Simulation summary

thiourea (CH4N2S) (space group Pnma) (pressurized to 4 GPa) was studied in HSE06+D3, where its longest distance from C to its first shell of neighbours equals 1.324 Å and its change in volume equals -19.02 %.
PtSrSb (space group P63/mmc) was studied in PBEsol, where its volume equals 26.3 Å³/atom.